| compound | symmetry | theory | lowest optical phonon at the zone centre (negative if imaginary) [cm⁻¹] |
|---|---|---|---|
| MgGeN$_{2}$ | P3m1 | PET-OMat-S (machine-learned potential) | 143.7 |
| Hg5SSe2Te2 | R3m | PET-MAD-S 1.6 (machine-learned potential) | 15.26 |